DFT results

| compound | space group | case | functional | remark | result |
|---|---|---|---|---|---|
| zinc carbodiimide | R-3m | - | vdW-DF-cx | - | lowest zone-center optical phonon frequency (negative if imaginary) 199.9 1/cm |
| IrNiGe<sub>4</sub> | P4/mmm | - | r²SCAN | - | lowest zone-center optical phonon frequency (negative if imaginary) 98.41 1/cm |
| Cd<sub>3</sub>ZnSTe<sub>3</sub> | R3m | +3% (11-20) biaxial strain, out-of-plane dimension fixed | Stillinger-Weber (force field) | - | lowest zone-center optical phonon frequency (negative if imaginary) 39.04 1/cm |
| Sn3Ge5 | P-4m2 | - | r²SCAN | - | lowest zone-center optical phonon frequency (negative if imaginary) 52.47 1/cm |
| SrLaN<sub>4</sub> | C2 | - | PET-OMAD-S (machine-learned potential) | - | lowest zone-center optical phonon frequency (negative if imaginary) 93.91 1/cm |
| BaSrCrTaO<sub>6</sub> | F-43m | under 6 GPa | MACE-MPA-0 (machine-learned potential) | not the ground state | lowest zone-center optical phonon frequency (negative if imaginary) 25.47 1/cm |
| HfV<sub>2</sub>PtS<sub>8</sub> | C2/m | - | SevenNet-0 (machine-learned potential) | - | lowest zone-center optical phonon frequency (negative if imaginary) -71.84 1/cm |
| Zn₂Pt₂LaEu | P3̄m1, #164 | - | MACE-MPA-0 (machine-learned potential) | - | lowest zone-center optical phonon frequency (negative if imaginary) 56.64 1/cm |
| rhombohedral graphite (carbon) | R-3m | under 3 GPa | r2SCAN+rVV10 | - | lowest zone-center optical phonon frequency (negative if imaginary) 873.0 1/cm |
| Al<sub>5</sub>P<sub>2</sub>As<sub>2</sub>Sb | R3m | - | MACE-MPA-0 (machine-learned potential) | - | lowest zone-center optical phonon frequency (negative if imaginary) 46.88 1/cm |
| Hg5Se2Te3 | R3m | +1.5% uniaxial strain along [1-100], other dimensions held | SevenNet-l3i5 (machine-learned potential) | - | lowest zone-center optical phonon frequency (negative if imaginary) 16.37 1/cm |
| AgAlSe2 | P3m1 | +1.5% uniaxial strain along [1-100] | r²SCAN | - | lowest zone-center optical phonon frequency (negative if imaginary) 39.74 1/cm |
| Ca2SSe | R-3m | +1.5% biaxial strain in the (0001) plane | r²SCAN | - | lowest zone-center optical phonon frequency (negative if imaginary) 147.0 1/cm; directionally averaged lattice thermal conductivity κ<sub>L</sub> at 300 K 8.561 W/m·K; lattice contribution to the thermal conductivity normal to the c axis at 300 K 8.596 W/m·K; lattice thermal conductivity parallel to c (300 K) 8.491 W/m·K; mean phonon thermal conductivity κ<sub>ph</sub> at 300 K, excluding phonon-isotope scattering 9.035 W/m·K |
| CaHOBr | P6<sub>3</sub>mc | - | HSE | - | lowest zone-center optical phonon frequency (negative if imaginary) 46.89 1/cm |
| LaPtSb | P6<sub>3</sub>/mmc | - | GGA-PBEsol | - | lowest zone-center optical phonon frequency (negative if imaginary) -55.35 1/cm |
| Mg<sub>2</sub>ScIn | P4/mmm | - | GGA-PBEsol | - | lowest zone-center optical phonon frequency (negative if imaginary) 137.6 1/cm |
| Sc<sub>2</sub>GeO<sub>5</sub> | Cmc2<sub>1</sub> | using the Sc<sub>2</sub>SiO<sub>5</sub> cell parameters | MACE-MPA-0 (machine-learned potential) | - | lowest zone-center optical phonon frequency (negative if imaginary) 30.36 1/cm |
| TiW2Co | Imm2 | - | GGA-PBEsol | - | lowest zone-center optical phonon frequency (negative if imaginary) 112.5 1/cm |
| silver(I) cyanide | R3m | - | PBEsol+D3(BJ) | doubtful: it relaxed to a cell whose proportions differ from the given one's by over 8% | lowest zone-center optical phonon frequency (negative if imaginary) 125.2 1/cm |
| SrSb<sub>2</sub>SnO<sub>6</sub> | R3 | ε_[0001] = +3%, uniaxial | GGA-PBEsol | - | lowest zone-center optical phonon frequency (negative if imaginary) 58.03 1/cm; average electronic part of the relative permittivity 4.127; mean long-wavelength refractive index 2.031; n<sub>e</sub> − n<sub>o</sub> -0.057 |
| AgAuS<sub>2</sub> | C2/m | - | rVV10 | - | lowest zone-center optical phonon frequency (negative if imaginary) 47.87 1/cm |
| ZrMn<sub>2</sub> | I4/mmm | using the VMn<sub>2</sub> cell parameters | PET-OMat-S (machine-learned potential) | - | lowest zone-center optical phonon frequency (negative if imaginary) 240.5 1/cm |
| Sn2C | Fm-3m | - | r²SCAN | - | lowest zone-center optical phonon frequency (negative if imaginary) -148.7 1/cm |
| silver lanthanum double molybdate | I-4 | - | r²SCAN | - | lowest zone-center optical phonon frequency (negative if imaginary) 75.59 1/cm; average electronic part of the relative permittivity 4.449; mean long-wavelength refractive index 2.109; n<sub>e</sub> − n<sub>o</sub> -0.033 |